First-principles data

Crystal  Case  Method  Remark  Result
Gd-doped wurtzite GaN with Gd on 33.3% of cation sites  (0001) film at 0% biaxial strain, one quasi-random Ga32Gd16N48 cell, single domain  r2SCAN  not checked against measurements  elastic constant C11 224 GPa; elastic constant C12 119 GPa; elastic constant C13 113 GPa; elastic constant C33 222 GPa; elastic constant C44 57 GPa
periclase (MgO)  Cr at the Mg position, in its lowest form at each charge  HSE06  the supercell may bias an open shell's anisotropy; not checked against measurements  transition level above the valence band top at a hydrostatic volume change of -1.5% (+1/0) 4.542 eV; transition level above the valence band top at a hydrostatic volume change of +1.5% (+1/0) 4.420 eV; transition level above the valence band top at -2% biaxial strain in the (001) plane in the most favourable orientation (+1/0) 4.394 eV; transition level above the valence band top at +2% biaxial strain in the (001) plane in the most favourable orientation (+1/0) 4.267 eV; transition level above the valence band top at -1% strain under uniaxial stress along [110] in the most favourable orientation (+1/0) 4.439 eV; transition level above the valence band top at +1% strain under uniaxial stress along [110] in the most favourable orientation (+1/0) 4.389 eV